BiAs₃S₂Te₄ (space group #160) | PET-OMat-S+D3(BJ) (machine-learned potential) | wavenumber of the lowest-lying optical phonon at the Brillouin zone centre (negative if imaginary): -62.21 cm^-1
HfZrCN (space group #25) | PET-OMat-S (machine-learned potential) | wavenumber of the lowest-lying optical phonon at the Brillouin zone centre (negative if imaginary): 136.2 cm^-1
Ba₂PtAu (space group #38), on the lattice of Ca2PtAu | DFT (r2SCAN) | wavenumber of the lowest-lying optical phonon at the Brillouin zone centre (negative if imaginary): 58.08 cm^-1
In2Al3AsBi4 (space group R3m) | PET-OMAD-S (machine-learned potential) | wavenumber of the lowest-lying optical phonon at the Brillouin zone centre (negative if imaginary): 21.83 cm^-1
B20 PtAl (space group #198), +2.25% shear strain between [110] and [001] | SevenNet-0 (machine-learned potential) | wavenumber of the lowest-lying optical phonon at the Brillouin zone centre (negative if imaginary): 64.64 cm^-1
In₅Al₂As₅P₂ (space group #160) | DFT (r2SCAN) | wavenumber of the lowest-lying optical phonon at the Brillouin zone centre (negative if imaginary): 29.17 cm^-1 | average lattice thermal conductivity at 300 K: 16.79 W/mK | phonon thermal conductivity perpendicular to the c-axis at 300 K: 19.08 W/mK | average lattice thermal conductivity of the isotopically pure crystal at 300 K: 16.82 W/mK
BaAuGe (space group #187) | DFT (PBEsol) | wavenumber of the lowest-lying optical phonon at the Brillouin zone centre (negative if imaginary): 69.43 cm^-1
GaAl₃Sb₄ (space group #160) | DFT (r2SCAN) | wavenumber of the lowest-lying optical phonon at the Brillouin zone centre (negative if imaginary): 41.82 cm^-1